Simulation summary

With transition-state theory on r2SCAN+rVV10, we obtain for the reaction [CH3O3S]* + HfCp(NMe2)3 → NMe2* + [CH3O3S]Hf(C5H5)(NMe2)2 (HfCp(NMe2)3 = (cyclopentadienyl)tris(dimethylamido)hafnium) at a full inhibitor layer of methanesulfonic acid (bound by MeSO3H + NH2* → CH3SO3* + NH3; 3.4 per nm²), less one molecule per cell, on amorphous Si3N4 with 4.3 NH2 and 4.3 NH per nm² (1.16 nm² cell, gas at 10 Pa) (remark: not checked against measurements; a higher saddle may lie on the way; an unconfirmed saddle; its edge-sharing tetrahedra may be unusually reactive; one patch of a glass that a learned potential made; the slab has a lower form; with estimated vibrations) a log10 of the prefactor of the reaction from the adsorbed state in s⁻¹ (250 °C) of 11.0 and a log10 of the rate constant of the reaction from the adsorbed state in s⁻¹ (250 °C) of -19.5.
Calculations on the reaction [C5H5N]* + Ru(chd)(CO)3 → [C5H5N]Ru(chd)(CO)2* + CO (Ru(chd)(CO)3 = tricarbonyl(1,3-cyclohexadiene)ruthenium) at a full inhibitor layer of pyridine (bound by pyridine → pyridine*; 2.5 per nm²) on clean Ru(0001) surface (1.57 nm² supercell, gas pressure 10 Pa) with transition-state theory on r2SCAN+rVV10 (remark: not checked against measurements; with estimated vibrations) yield a log10 of the prefactor of the reaction from the adsorbed state in s⁻¹ (250 °C) of 10.2 and a log10 of the rate constant of the reaction from the adsorbed state in s⁻¹ (250 °C) of -4.4.
With transition-state theory on r2SCAN+rVV10, we obtain for the reaction HfCp(NMe2)3 → Hf(C5H5)(NMe2)2* + NMe2* (HfCp(NMe2)3 = (cyclopentadienyl)tris(dimethylamido)hafnium) at a full inhibitor layer of pyrrole (bound by pyrrole → C4H4N* + ½ H2; 4.7 per nm²), less one molecule per cell, on clean W(110) surface (1.48 nm² supercell, gas pressure 10 Pa) (remark: not checked against measurements; from a constrained structure, not a true saddle; the inhibitors move aside, over an unknown barrier; with estimated vibrations) a log10 of the prefactor of the reaction from the adsorbed state in s⁻¹ (250 °C) of 8.2 and a log10 of the rate constant of the reaction from the adsorbed state in s⁻¹ (250 °C) of -18.1.
Calculations on the reaction [CHO2]* + MoO2Cl2 → Cl* + [CHO2]MoO2Cl* at a full inhibitor layer of HCOOH (bound by HCOOH → CHO2* + ½ H2; 5.6 per nm²), less one molecule per cell, on bare TiN(100) (1.78 nm² cell, gas at 10 Pa) with transition-state theory on r2SCAN+rVV10 (remark: not checked against measurements; with estimated vibrations) yield a log10 of the prefactor of the reaction from the adsorbed state in s⁻¹ (400 °C) of 13.2 and a log10 of the rate constant of the reaction from the adsorbed state in s⁻¹ (400 °C) of 4.1.
With transition-state theory on r2SCAN+rVV10, we obtain for the reaction O-[C3H9Si]* + GaMe3 → O-GaMe2* + [C3H9Si]Me (GaMe3 = trimethylgallium) at a full inhibitor layer of (dimethylamino)trimethylsilane (bound by SiMe3(NMe2) + H* → SiC3H9* + C2H7N; 2.7 per nm²), less one molecule per cell, on amorphous Al2O3 with 7.2 OH per nm² (1.11 nm² cell, gas at 10 Pa) (remark: not checked against measurements; an unconfirmed saddle; one patch of a glass that a learned potential made; the slab has a lower form; with estimated vibrations) a log10 of the prefactor of the reaction from the adsorbed state in s⁻¹ (250 °C) of 13.1 and a log10 of the rate constant of the reaction from the adsorbed state in s⁻¹ (250 °C) of -9.3.
Calculations on the reaction O-[C4H12NSi]* + Hf(NEtMe)4 → O-Hf(NEtMe)3* + [C4H12NSi]NEtMe (Hf(NEtMe)4 = tetrakis(ethylmethylamido)hafnium) at a full inhibitor layer of bis(dimethylamino)dimethylsilane (bound by SiMe2(NMe2)2 + H* → SiC4H12N* + C2H7N; 1.7 per nm²), less one molecule per cell, on amorphous HfO<sub>2</sub> surface bearing 6.7 OH groups per nm² (1.19 nm² supercell, gas pressure 10 Pa) with transition-state theory on r2SCAN+rVV10 (remark: not checked against measurements; crowded by its periodic images; from a constrained structure, not a true saddle; one patch of a glass that a learned potential made; with estimated vibrations) yield a log10 of the prefactor of the reaction from the adsorbed state in s⁻¹ (250 °C) of 9.4 and a log10 of the rate constant of the reaction from the adsorbed state in s⁻¹ (250 °C) of -3.0.
With transition-state theory on r2SCAN+rVV10, we obtain for the reaction O-[C4H12NSi]* + Mo(NtBu)2(NMe2)2 → O-Mo(NtBu)2(NMe2)* + [C4H12NSi]NMe2 (Mo(NtBu)2(NMe2)2 = bis(tert-butylimido)bis(dimethylamido)molybdenum) at a full inhibitor layer of bis(dimethylamino)dimethylsilane (bound by SiMe2(NMe2)2 + H* → SiC4H12N* + C2H7N; 2.1 per nm²) on amorphous SiO<sub>2</sub> surface bearing 4.1 OH groups per nm² (1.45 nm² supercell, gas pressure 10 Pa) (remark: not checked against measurements; from a constrained structure, not a true saddle; one patch of a glass that a learned potential made; the slab has a lower form; with estimated vibrations) a log10 of the prefactor of the reaction from the adsorbed state in s⁻¹ (250 °C) of 7.8 and a log10 of the rate constant of the reaction from the adsorbed state in s⁻¹ (250 °C) of -12.1.
Calculations on the reaction Mo(NtBu)2(NMe2)2 → Mo(NtBu)(NMe2)2* + NtBu* (Mo(NtBu)2(NMe2)2 = bis(tert-butylimido)bis(dimethylamido)molybdenum) at a full inhibitor layer of aniline (bound by aniline → C6H6N* + ½ H2; 2.6 per nm²), less one molecule per cell, on clean Mo(110) surface (1.54 nm² supercell, gas pressure 10 Pa) with transition-state theory on r2SCAN+rVV10 (remark: not checked against measurements; with estimated vibrations) yield a log10 of the prefactor of the reaction from the adsorbed state in s⁻¹ (250 °C) of 9.5 and a log10 of the rate constant of the reaction from the adsorbed state in s⁻¹ (250 °C) of -4.6.
With transition-state theory on r2SCAN+rVV10, we obtain for the reaction MoCl5 → MoCl4* + Cl* at a full inhibitor layer of aniline (bound by aniline → C6H6N* + ½ H2; 4.3 per nm²) on pristine (110) surface of NiAl (0.92 nm² supercell, gas pressure 10 Pa) (remark: not checked against measurements; from a constrained structure, not a true saddle; the adsorbed precursor is ionized, so this holds only at about one per cell; the inhibitors move aside, over an unknown barrier; the top may be a constrained point on the way into the layer; with estimated vibrations) a log10 of the prefactor of the reaction from the adsorbed state in s⁻¹ (400 °C) of 12.6 and a log10 of the rate constant of the reaction from the adsorbed state in s⁻¹ (400 °C) of -3.6.
With transition-state theory on r2SCAN+rVV10, we obtain for the reaction [C4H9S]* + HfCl4 → Cl* + [C4H9S]HfCl3 at a full inhibitor layer of butanethiol (bound by BuSH + OH* → C4H9S* + H2O; 5.6 per nm²), less one molecule per cell, on Cu<sub>2</sub>O(100) with 5.6 bridging OH/nm² (model of native copper oxide) (1.43 nm² supercell, gas pressure 10 Pa) (remark: not checked against measurements; from a constrained structure, not a true saddle; the true top may be higher; with estimated vibrations) a log10 of the prefactor of the reaction from the adsorbed state in s⁻¹ (250 °C) of 12.2 and a log10 of the rate constant of the reaction from the adsorbed state in s⁻¹ (250 °C) of -6.9.
Calculations on the reaction Zr(NMe2)4 → Zr(NMe2)3* + NMe2* (Zr(NMe2)4 = tetrakis(dimethylamido)zirconium) on bare Co(0001) (0.84 nm² cell, gas at 10 Pa) with transition-state theory on r2SCAN+rVV10 (remark: this method missed its lab check on sticking probabilities; crowded by its periodic images) yield a log10 of the prefactor of the reaction from the adsorbed state in s⁻¹ (250 °C) of 13.1 and a log10 of the rate constant of the reaction from the adsorbed state in s⁻¹ (250 °C) of 9.3.
Calculations on the reaction Hacac → C5H7O2* + H* (by C-H scission, with further changes of bonds; Hacac = acetylacetone (enol)) on clean Pt(111) surface (1.07 nm² supercell, gas pressure 10 Pa) with transition-state theory on r2SCAN+rVV10 (remark: this method missed its lab check on sticking probabilities; its electronic state is in doubt; with estimated vibrations) yield a log10 of the prefactor of the reaction from the adsorbed state in s⁻¹ (250 °C) of 13.8 and a log10 of the rate constant of the reaction from the adsorbed state in s⁻¹ (250 °C) of 7.1.
With transition-state theory on r2SCAN+rVV10, we obtain for the reaction AcOH → OAc* + H* (by O-H scission; AcOH = acetic acid) on amorphous WO<sub>3</sub> with an OH density of 4.1 nm⁻², as a model of native W oxide (1.46 nm² supercell, gas pressure 10 Pa) (remark: this method missed its lab check on sticking probabilities; a higher saddle may lie on the way; an unconfirmed saddle; one patch of a glass that a learned potential made; with estimated vibrations) a log10 of the prefactor of the reaction from the adsorbed state in s⁻¹ (250 °C) of 14.1 and a log10 of the rate constant of the reaction from the adsorbed state in s⁻¹ (250 °C) of 5.5.
With transition-state theory on r2SCAN+rVV10, we obtain for the reaction [C2H3O2]* + Hf(NMe2)4 → NMe2* + [C2H3O2]Hf(NMe2)3* (Hf(NMe2)4 = tetrakis(dimethylamido)hafnium) at a full inhibitor layer of acetic acid (bound by AcOH + OH* → C2H3O2* + H2O; 4.5 per nm²) on hydroxylated m-ZrO<sub>2</sub>(-111) surface (4.5 bridging OH/nm²) (1.33 nm² supercell, gas pressure 10 Pa) (remark: not checked against measurements; from a constrained structure, not a true saddle; the constraint may raise the top; the top lies beyond the product, and no barrier on the way was located; with estimated vibrations) a log10 of the prefactor of the reaction from the adsorbed state in s⁻¹ (250 °C) of 13.1.